Computed values

1. reaction of adsorbed Al(N(CH3)2)2 with adsorbed TiBr4 to form adsorbed Al(N(CH3)2)2Br and TiBr3 on the Al-terminated (110) surface of γ-TiAl: rev-vdW-DF2 (remark: the program warned about an electronic state; close to its periodic image, so may depend on the cell's size) stretched Ti-Br bond length in the TS geometry (bond breaking) 3.77 Å, d(Al–Br) at the transition state for the incipient bond 3.16 Å, magnitude of the imaginary vibrational wavenumber at the saddle point, slab kept rigid 51 cm-1, q_Bader(ads) at the TS -2.37 e, zero-point energy correction to the forward activation energy 0.01 eV
2. TiBr4* + AlCl3* → AlBrCl3* + TiBr3* on Al3Ti(110) (Al termination): rev-vdW-DF2 (remark: close to its periodic image, so may depend on the cell's size) stretched Ti-Br bond length in the TS geometry (bond breaking) 4.48 Å, d(Br–Al) at the transition state for the incipient bond 2.92 Å, magnitude of the imaginary vibrational wavenumber at the saddle point, slab kept rigid 31 cm-1, q_Bader(ads) at the TS -2.66 e, zero-point energy correction to the forward activation energy -0.02 eV
3. reaction TiBr* → Ti* + Br* on Si-terminated TiSi(210) (axes b < c < a): rev-vdW-DF2 stretched Ti-Br bond length in the TS geometry (bond breaking) 5.14 Å, magnitude of the imaginary vibrational wavenumber at the saddle point, slab kept rigid 22 cm-1, q_Bader(ads) at the TS 0.11 e, zero-point energy correction to the forward activation energy -0.01 eV
4. Ti(NH2)Br(ads) → Ti(NH2)(ads) + Br(ads) on TiN(100) with mixed N/Ti termination: rev-vdW-DF2 stretched Ti-Br bond length in the TS geometry (bond breaking) 4.29 Å, magnitude of the imaginary vibrational wavenumber at the saddle point, slab kept rigid 8 cm-1, q_Bader(ads) at the TS -0.29 e, zero-point energy correction to the forward activation energy -0.02 eV